According to mBJ, YLuO3 (P-3m1) ((4+4) SL) has a CBM effective mass of 1.23 m0. According to mBJ, tetragonal PbTiO3 (P4mm) (remark: doubtful) has a CBM effective mass of 1.33 m0. According to r²SCAN, HfSnCl8 (P-1) ((2+2) SL) has a CBM effective mass of 1.97 m0. At the mBJ level, Cd2ZnHgSe2Te2 (Pm) ((1+1) SL) shows a CBM effective mass of 0.12 m0. According to PBE, CuAu-ordered GaAlAs2 (P-4m2) (remark: doubtful) has a CBM effective mass of 0.08 m0. At the PBE level, SrMg2N2 (P-3m1) shows a CBM effective mass of 0.19 m0. According to PBEsol, MgZnS2 (P3m1) has a CBM effective mass of 0.20 m0. At the MS2 level, Cs2SnBr3Cl3 (R3m) ((1+1) SL) shows a CBM effective mass of 0.51 m0. According to LDA, Sn4SSe3 (Pm) has a CBM effective mass of 0.17 m0. According to mBJ, Mg2ZnCdTe4 (P-4m2) (3 + 3 superlattice) has a CBM effective mass of 0.21 m0. According to PBEsol, defect chalcopyrite HgAl2S4 has a CBM effective mass of 0.25 m0. At the PBEsol level, LaYAl2O6 (R-3) ((2+2) SL) shows a CBM effective mass of 1.69 m0.